Computed values

compound; symmetry; case; method; remark; result
scheelite-type yttrium orthovanadate; -; Cl replacing O; r2SCAN with HSE06 band edges; -; photoluminescence linewidth at room temperature for recombination of a valence-band hole with the defect in charge state 0 0.64 eV
rhombohedral yttrium carbodiimide; R-3c, no. 167; Mg replacing Y; r2SCAN with HSE06 band edges; further charges may be stable; emission bandwidth at room temperature for electron capture by a center of charge 0 0.60 eV